Computed values

Crystal & Space group & Case & Theory & Remark & Valence band maximum below the vacuum level [eV] \\
\hline
HfS$_{2}$Cl$_{2}$ & C2/m & sheet, 1 layer & vdW-DF3-opt2 & - & 6.30 \\
Pb5SnSe6 & Amm2 & sheet, 2 layers & HSE06 & doubtful & 4.41 \\
chalcopyrite CdSiSb$_{2}$ (110) & - & 6.7 Å film & PBEsol & - & 4.83 \\
ZrTaN3 & Pnma & (100) surface, 5.7 Å film & LDA & - & 5.71 \\
CaSn$_{2}$Te$_{3}$ (10$\bar{1}$0) & P$\bar{3}$m1 & 11.6 Å film & HSE06 & - & 5.05 \\
ZnInAsTe (11$\bar{2}$0) & R3m & 4.3 Å film & r2SCAN & - & 5.44 \\
CuHgSI (100) & Pna2$_{1}$ & 10.6 Å film & r2SCAN & - & 5.31 \\
CsBiSTe (11$\bar{2}$0) & R3m & 10.9 Å film & HSE06 & - & 4.36 \\
Na$_{2}$ZnSiSe$_{4}$ (100) & I$\bar{4}$ & 13.3 Å film & PBEsol & - & 5.75 \\
RbVO$_{3}$ (010) & Pbcm & 5.7 Å film & PBEsol & - & 6.19 \\
Mg2SeTe & P4/mmm & (110) surface, 14.3 Å film & PBEsol & - & 5.14 \\
WSTe & Pm & sheet, 2 layers & mTASK & - & 4.75 \\